First-principles data

Sr16ZnCr7Sb8O48 [I4/m] was studied in r2SCAN+U (remark: the magnetic order is undecided), where its net spin moment equals 0.25 μB per atom.

Zr2TiO6 [P21/c] was studied in r²SCAN, where its net spin moment equals 0.00 μB per atom.